Formula & Space group & System & Functional & Enthalpy of formation [eV atom⁻¹] \\
\hline
PtSnO4 & P2/m, #10 & no spin & DFT (r2SCAN) & -1.22 \\